Calculated properties

According to PET-MAD-S 1.6 (machine-learned potential), CuCd2GaSe4 [I-4, No. 82] (remark: without LO-TO splitting) has a highest phonon wavenumber at q = 0 (without LO–TO splitting) of 234 cm-1.
According to PBEsol, In3GaS4 [Cmcm, No. 63] (remark: without LO-TO splitting) has a highest phonon wavenumber at q = 0 (without LO–TO splitting) of 354 cm-1.